TiMg₄SiO₈ (No. 12), bismuth dopant on a silicon site (Bi_Si), substitution level 1/4 / DD-PBE0 / calculated highest occupied to lowest unoccupied eigenvalue gap 2.168 eV / net spin magnetization integrated over the cell 1 μ_B / highest spin magnetic moment among all atomic sites 0.222 μ_B
GaRu (No. 123), neutral ruthenium on the gallium site (Ru_Ga), -1.5% biaxial (001) strain, 32-atom supercell, Ga-rich conditions / SOGGA11 (remark: doubtful: it includes the strain energy of another functional's geometry) / defect formation energy 1.96 eV